Simulation summary

Crystal	Symmetry	Functional	Relative singlet–triplet splitting (ES − ET)/ES [%]
AuS3O9F3	P21/c	derived from the Bethe-Salpeter equation (on r2SCAN's bands) and from G0W0 with the Bethe-Salpeter equation (from r2SCAN)	15